{"formula": "CdHg5S2Se2Te2", "sg": "C2, no. 5", "xc": "DFT-r2SCAN", "volume [Å³/atom]": 30.2}
{"formula": "RuRh2Pt", "sg": "I4/mmm", "xc": "DFT-PBEsol", "volume [Å³/atom]": 13.8}